First-principles data

crystal; space group; functional; E_f [eV atom⁻¹]
SrCu2O2; I41/amd; B3LYP; -1.62
titanium silicide Ti3Si; Pm-3m, No. 221; r²SCAN; -0.44